{"formula": "zinc-blende SiGe", "sg": "F-43m, cubic", "case": "substitutional Tc on the Si site, -1 charge state in the ordered alloy", "xc": "DFT-r2SCAN", "remark": "such values missed their lab check; one k-point can split like atoms by about 0.3 eV", "initial-state chemical shift of the Ge 2p binding energy with respect to the defect-free host, averaged over 4 atoms located 2.4 Å from the center of the defect [eV]": -0.87}
{"formula": "diamond-cubic Ge", "sg": "Fd-3m", "case": "vacancy of Ge next to interstitial H, at the measured lattice, charge -1", "xc": "DFT-r2SCAN", "remark": "such values missed their lab check; the ground state's spin is unsure; one k-point can split like atoms by about 0.3 eV", "initial-state Ge 2p BE shift vs. pristine bulk (one atom, 2.1 Å from defect center) [eV]": -0.56, "initial-state Ge 2p BE shift vs. pristine bulk (one atom, 2.2 Å from defect center) [eV]": -0.82, "initial-state chemical shift of the Ge 2p binding energy with respect to the defect-free host, averaged over 2 atoms located 2.4 Å from the center of the defect [eV]": -0.06, "initial-state chemical shift of the Ge 2p binding energy with respect to the defect-free host, averaged over 2 atoms located 3.6 Å from the center of the defect [eV]": -0.27, "initial-state Ge 2p BE shift vs. pristine bulk (one atom, 3.7 Å from defect center) [eV]": -0.22, "initial-state chemical shift of the Ge 2p binding energy with respect to the defect-free host, averaged over 2 atoms located 3.8 Å from the center of the defect [eV]": -0.02}